Computed values

With the study of a defect (r2SCAN+rVV10, against HSE06's band edges), we obtain for hydrogen in an interstitial position in monoclinic Bi1 Ca4 I5 [C2/m, no. 12] a ΔEf of the defect at midgap under optimal growth conditions for its formation of 1.24 eV and a H⁺ interstitial formation energy at the valence band edge of 0.92 eV.

Calculations on a potassium-for-barium substitution in monoclinic Ba3 Pt1 S4 Se2 Zr1 [Cc, no. 9] with the study of a defect (r2SCAN, against HSE06's band edges, with one trapped carrier's self-interaction removed) yield a ΔEf of the defect at midgap under optimal growth conditions for its formation of 0.08 eV.